Simulation summary

Al12 Ce3 Ru4 [P6$_{3}$/mmc]; r2SCAN; net spin moment: 0.00 μB/atom
Hf1 Zn12 [I4/mmm]; r2SCAN; formation energy: -0.11 eV per atom